Calculated properties

According to r²SCAN, the Ga_Sn–Zn_Sn complex in rutile tin dioxide (remark: the host may rearrange around Ga_Sn–Zn_Sn(0)) has an E_bind ((Ga_Sn–Zn_Sn) (q = 0) formed from Ga_Sn (q = 0) + Zn_Sn (q = 0), positive if bound) of 0.50 eV.
According to PBE0, the La_Ca–V_Ca complex in α-calcium fluoride (remark: the host may rearrange around La_Ca–v_Ca(+1); the host may rearrange around v_Ca(0)) has an E_bind ((La_Ca–V_Ca) (q = +1) formed from La_Ca (q = +1) + V_Ca (q = 0), positive if bound) of 0.38 eV.
According to HSE, the C_Al–C_Al complex in alpha-alumina in No. 167 (remark: the host may rearrange around C_Al–C_Al(0); C_Al–C_Al(0) may not be converged) has an E_bind (E_F at midgap, positive if bound) of 3.94 eV and an E_bind (neutral defects, positive if bound) of 5.34 eV.
According to HSE, the Sb_Si–Si_i complex in diamond cubic silicon in No. 227 has an E_bind (E_F at the VBM, positive if bound) of -0.71 eV and an E_bind (neutral defects, positive if bound) of 0.31 eV.
At the r²SCAN level, the C_S–Se_S complex in molybdenite (molybdenum disulfide) in No. 194 (remark: C_S–Se_S(-1) has its parts in two layers) shows an E_bind ((C_S–Se_S) (q = -1) formed from C_S (q = -1) + Se_S (q = 0), positive if bound) of 0.03 eV.
At the r²SCAN level, C on O's site next to In on Ga's site in β-Ga2O3 in C2/m shows an E_bind ((C_O–In_Ga) (q = +3) formed from C_O (q = +3) + In_Ga (q = 0), positive if bound) of -0.09 eV, an E_bind ((C_O–In_Ga) (q = 0) formed from C_O (q = 0) + In_Ga (q = 0), positive if bound) of -0.20 eV, an E_bind ((C_O–In_Ga) (q = -1) formed from C_O (q = -1) + In_Ga (q = 0), positive if bound) of -0.25 eV and an E_bind ((C_O–In_Ga) (q = -2) formed from C_O (q = -2) + In_Ga (q = 0), positive if bound) of -0.06 eV.
According to HSE, the N_O–N_O complex in cubic scandium oxide has an E_bind (E_F at midgap, positive if bound) of 0.70 eV, an E_bind (E_F at the CBM, positive if bound) of -0.26 eV and an E_bind (neutral defects, positive if bound) of 1.59 eV.
At the HSE level, the As_Si–Si_C complex in 4H-silicon carbide (remark: As_Si–Si_C can rearrange into a lower defect) shows an E_bind ((As_Si–Si_C) (q = -1) formed from As_Si (q = +1) + Si_C (q = 0) + 2 e⁻, positive if bound) of 0.69 eV.
According to PBE0, the Al_Hf–Ta_Hf complex in ferroelectric orthorhombic hafnium oxide (remark: the host may rearrange around Al_Hf(+1)) has an E_bind ((Al_Hf–Ta_Hf) (q = +2) formed from Al_Hf (q = +1) + Ta_Hf (q = +1), positive if bound) of 0.15 eV.
At the r²SCAN level, the Sc_Zr–Si_Zr complex in monoclinic zirconia in No. 14 (remark: the host may rearrange around Sc_Zr–Si_Zr(+1)) shows an E_bind ((Sc_Zr–Si_Zr) (q = +1) formed from Sc_Zr (q = 0) + Si_Zr (q = +1), positive if bound) of 0.32 eV.
According to r²SCAN, C on N's site next to interstitial H in wurtzite AlN in P63mc (remark: C_N–H_i(+4) may not be converged) has an E_bind ((C_N–H_i) (q = +4) formed from C_N (q = +3) + H_i (q = +1), positive if bound) of 0.20 eV.
At the r²SCAN level, the F_i–O_i complex in zinc-blende Si0.5Ge0.5 (an ordered alloy) (remark: F_i(+1) can rearrange into a lower defect; F_i can rearrange into a lower defect) shows an E_bind ((F_i–O_i) (q = +1) formed from F_i (q = +1) + O_i (q = 0), positive if bound) of 0.74 eV.
At the PBE0 level, the Ag_Zn–H_i complex in zincite (zinc oxide) shows an E_bind ((Ag_Zn–H_i) (q = +1) formed from Ag_Zn (q = 0) + H_i (q = +1), positive if bound) of 0.63 eV and an E_bind ((Ag_Zn–H_i) (q = 0) formed from Ag_Zn (q = -1) + H_i (q = +1), positive if bound) of 1.19 eV.
At the HSE level, the Si_La–H_i complex in hexagonal lanthanum oxide shows an E_bind ((Si_La–H_i) (q = +2) formed from Si_La (q = +1) + H_i (q = +1), positive if bound) of 0.77 eV, an E_bind ((Si_La–H_i) (q = 0) formed from Si_La (q = +1) + H_i (q = -1), positive if bound) of 0.35 eV and an E_bind ((Si_La–H_i) (q = -2) formed from Si_La (q = -1) + H_i (q = -1), positive if bound) of 0.20 eV.
At the r²SCAN level, the V_N–H_i complex in β-silicon nitride shows an E_bind ((V_N–H_i) (q = +2) formed from V_N (q = +1) + H_i (q = +1), positive if bound) of 0.26 eV, an E_bind ((V_N–H_i) (q = -2) formed from V_N (q = -1) + H_i (q = -1), positive if bound) of 1.21 eV and an E_bind ((V_N–H_i) (q = -3) formed from V_N (q = -2) + H_i (q = -1), positive if bound) of 0.59 eV.
According to PBE0, the Al_Si–Ga_Si complex in alpha-quartz silica in No. 154 (remark: the host may rearrange around Al_Si–Ga_Si(+1)) has an E_bind ((Al_Si–Ga_Si) (q = +1) formed from Al_Si (q = +1) + Ga_Si (q = 0), positive if bound) of 0.77 eV.